| formula | system | theory | remark | lowest-energy charge state over the entire SnO bandgap [e] |
|---|---|---|---|---|
| V_O defect in the vicinity of the interface between a-Al₂O₃ and the (001) surface of SnO | 0.8 Å into the amorphous Al2O3 from interface 2, at a site bonded to 2 Al | r²SCAN+rVV10 | one site in one model; shallow levels aren't counted | 0.00 |